At the r2SCAN+rVV10 on rescaled PBEsol geometries level, the close-packed steps (A and B in turn) on the (0001) surface of Ti (P63/mmc) (unreconstructed, one layer high, from the vicinal (0 1 -1 11) surface with terraces 13.8 Å wide, mean of two alternating steps) (remark: this method missed its lab check; run without spin, though a magnetic state lies lower) shows an E_step per period along the step of 222 meV and a step energy per unit length of 75.7 meV/Å.